MACE-MPA-0 (machine-learned potential) run on Co8Ta3Ti (space group P3m1), ε_[0001] = +0.75%, uniaxial finished: total energy per atom referenced to zero strain = 0.431 meV per atom, uniaxial stress (tension positive) = 1.462 GPa
PBE+D3(BJ) run on niobium ditelluride (space group P6_3/mmc) finished: lowest q = 0 optical phonon frequency ν_opt (minus sign if imaginary) = 31.76 1/cm
r²SCAN+D3(BJ) run on β-gallium(II) sulfide, input structure in space group P63/mmc (remark: doubtful: it includes the strain energy of another functional's geometry) finished: energy relative to the P63mc phase = -0.15 meV per atom
r2SCAN meta-GGA run on LiO3Zn2 (space group C2/c), ε_[010] = -1.6%, uniaxial finished: cell volume per atom = 9.1 Å3/atom
DFT (PBEsol) run on Co6MnPt (space group P4/mmm) (remark: doubtful) finished: magnetic moment = 1.28 Bohr magnetons per atom
DFT (PBEsol) run on Mg2Pb3S4Se (space group Imm2), +3% biaxial strain in the (001) plane finished: a = 4.077 Å, unit-cell edge length b = 5.957 Å, cell parameter along the c axis = 19.87 Å, ρ = 6.039 g/cm^3, mean NN distance = 2.757 Å, shortest Pb nearest-neighbour distance = 2.821 Å
DFT (PBEsol) run on antimony sulfide, 2D slab, biaxial strain ε_∥ = +0.5% finished: lowest q = 0 optical phonon frequency ν_opt (minus sign if imaginary) = 55.23 1/cm
DFT (PBE) run on zirconium disulfide (space group Pca2_1) finished: computed smallest valence-to-conduction band gap at the same k-point = 1.143 eV
PET-OMat-S (machine-learned potential) run on ordered Hf0.5Ti0.5Si (space group P2_1/m), +2.4% isotropic strain within the (001) plane finished: cell volume per atom = 16.6 Å3/atom
r2SCAN meta-GGA run on Ba2CrInO5 (space group Ima2) finished: magnetic moment = 0.00 Bohr magnetons per atom
SevenNet-0 (machine-learned potential) run on PdCuSn2 (space group P-3m1) finished: lowest q = 0 optical phonon frequency ν_opt (minus sign if imaginary) = 91.71 1/cm
DFT (PBE) run on EuLuCl6 (space group P-6) finished: magnetic moment = 0.75 Bohr magnetons per atom
DFT-LDA run on lithium niobite (space group P6_3/mmc), ε_[0001] = -2.4%, uniaxial finished: harmonic mean of the directional hole effective masses = 0.588 mₑ
DFT (PBE) run on BST50 (space group Fm-3m) finished: computed energy gap = 1.74 eV; vs expt.: Ba0.5Sr0.5TiO3 (alloy, Pm-3m): optical gap = 3.2 eV (film, spin-coated at 8000 rpm on Si, annealed at 850 C, Tauc plot from reflectance)
r2SCAN meta-GGA run on SnSiO4 (space group P2), at 3 GPa finished: computed energy gap = 2.72 eV
SevenNet-l3i5 (machine-learned potential) run on hexagonal sodium antimonide, +1.2% isotropic strain within the (11-20) plane finished: total energy per atom referenced to zero strain = 0.926 meV per atom, mean in-plane stress (negative in compression) = 0.402 GPa